Task: estimate the r²SCAN+rVV10 result for a freestanding Hf0.5Zr0.5O2 membrane with (001) faces and 6 cation layers, derived from the polar oIII polymorph (Pca2_1) (P along c, Hf/Zr alternating planes, 1×2, +P face capped with 2 OH⁻ and −P face with 2 H⁺, 2×Y_Hf and 1×V_O per 53 Å² cell, dopants in the centre layers) (remark: not checked against measurements; the doped film is only metastable; includes a lasting rearrangement of the host).
Answer: mean change on doping in the bond vectors of cation layer 1 (counted from the polarization's positive face) 0.04 Å, mean change on doping in the bond vectors of cation layer 2 (counted from the polarization's positive face) 0.07 Å, mean change on doping in the bond vectors of cation layer 3 (counted from the polarization's positive face) 0.19 Å, mean change on doping in the bond vectors of cation layer 4 (counted from the polarization's positive face) 0.36 Å, mean change on doping in the bond vectors of cation layer 5 (counted from the polarization's positive face) 0.49 Å and mean change on doping in the bond vectors of cation layer 6 (counted from the polarization's positive face) 0.48 Å